Simulation summary

[r2SCAN+rVV10] orthorhombic MnOSe (Pnma): electron effective mass along the b axis = 0.41 m_0, electron effective mass along the a axis = 2.1 m_0, electron effective mass along the c axis = 3.1 m_0
[r2SCAN+rVV10] C2H6O2 (P212121): electron effective mass along the c axis = 1.1 m_0, electron effective mass along the a axis = 1.6 m_0, electron effective mass along the b axis = 2.1 m_0
[r2SCAN] monoclinic Cs2Li2PuO4 (C2/m): electron effective mass along the b axis = 30 m_0, electron effective mass at 10° from the normal to the bc plane = 34 m_0
[r2SCAN] RbK2AmV2O8 (P-3m1): effective mass of electrons in the (001) plane = 16 m_0
[r2SCAN+rVV10] monoclinic C4H5CdClN2O3 (P2_1/c): me* (23° from [100]) = 8.3 m_0, electron effective mass along the b axis = 12 m_0, electron effective mass along a direction 23° from the reciprocal axis c* = 22 m_0
[r2SCAN+rVV10] monoclinic Mg(SCN)2·4H2O (P2_1/c): electron effective mass at 5° from the normal to the bc plane = 0.75 m_0, electron effective mass along the b axis = 0.87 m_0, me* at 5° from c = 0.93 m_0
[r2SCAN] Ca2InAlF8 (P2/m): electron effective mass at 6° from the normal to the bc plane = 0.46 m_0, me* at 6° from c = 0.93 m_0, electron effective mass along the b axis = 3.0 m_0
[r2SCAN+U] orthorhombic ZnMn11O16 (C222): electron effective mass along the c axis = 0.90 m_0, electron effective mass along the a axis = 1.1 m_0, electron effective mass along the b axis = 5.4 m_0